Calculated properties

With r2SCAN+rVV10, we obtain for LiPdCl3 (space group R3c, No. 161) a V/N of 20 Å^3/atom.